## rocksalt AlN, (111) biaxial strain, ε = -1%
vdW-DF-C09 results
strain energy: 3.680 meV per atom
average of the two in-plane principal stresses (tension taken as positive): -7.270 GPa

## monoclinic Sr₆Se₃TeS₂ in No. 12
DFT-HSE06 results
mass density: 4.286 g/cm3
nearest-neighbor distance averaged over all atoms: 3.060 Å
unit cell dimension a: 13.98 Å
lattice constant b: 6.294 Å
unit-cell edge length c: 8.856 Å
interaxial angle β in the conventional cell: 108.4 degrees

## Rb2AgRhH6 in P-3m1
WC results
volume: 16.0 Å³/atom

## rhombohedral AlGaSnI₆ in No. 146
PBEsol+D3(BJ) results
elastic constant C33: 31.61 GPa
elastic constant C44: 8.80 GPa
highest Gamma-point phonon wavenumber of the calculated cell: 384.9 cm-1
ν (Hill average): 0.311